Simulation summary

In4AlGaSe3S3 [Cm]
functional: PBE+D3
remark: doubtful: it includes the strain energy of another functional's geometry
mixing energy relative to In4Ga2Se3S3 and In4Al2Se3S3 in the Cm structure: -7.633 meV per atom